Computed values

Hf2PtGe2 [C2/m] was studied in hybrid DFT (HSE06), where its computed band gap E_g equals 0.0 eV.
Within hybrid DFT (HSE06), C14H15N5O6 [Pc] is found to have a computed band gap E_g of 2.5 eV.
Within hybrid DFT (HSE06), LiIrTl2H6 [P-3m1] is found to have a computed band gap E_g of 2.5 eV.
Within hybrid DFT (HSE06), TiSnNbO6 [#163] is found to have a computed band gap E_g of 0.0 eV.
Rb3Sr2TaO6 [#12] was studied in DFT (r2SCAN), where its computed band gap E_g equals 3.9 eV.
Within r2SCAN+rVV10, La4GeBiN [#63] is found to have a computed band gap E_g of 0.0 eV.
Within DFT (r2SCAN), CaPd3Rh4O12 [#204] is found to have a computed band gap E_g of 0.0 eV.
Within hybrid DFT (HSE06), Fr2NaSbF6 [#225] is found to have a computed band gap E_g of 5.5 eV.